Simulation summary

## adsorbate-free GaN(10-10), ordered monolayer of the alcohol C8H18O (R-OH → RO* + H*, R = octyl, H* on a surface anion), packing density 3.04 molecules/nm², 1 per supercell
r2SCAN+rVV10 on rev-vdW-DF2 geometries results
remark: this kind of calculation missed its lab check; such changes were mostly too negative
work function shift ΔΦ on coating (vacuum-level step, excluding band bending): 0.00 eV

## clean a-InGaZnO4 slab, C atom (in C6H18N3Ti; bonded to 3 H and N; one of 6 alike) of reacted Ti(NMe2)4 (split into C6H18N3Ti (on O and Zn) and C2H6N (on Ga)), coverage 0.86 × 10¹⁴ cm⁻²
PBEsol ΔSCF on r2SCAN+rVV10 geometries results
remark: not checked against measurements; one small patch, and a learned potential made the glass; other products may be lower
core-level C 1s binding-energy shift relative to C bonded to 3 H and N in gaseous Ti(NMe2)4, a mean over 8 such atoms: 0.88 eV